DFT results

Within r²SCAN, WMoIrCoCu4 [Amm2] is found to have a Cu–neighbour distance averaged over the 12 closest atoms of 2.639 Å. Rh2Co3CuNi2 [Fmm2] was studied in GGA-PBE, where its Cu–neighbour distance averaged over the 12 closest atoms equals 2.575 Å.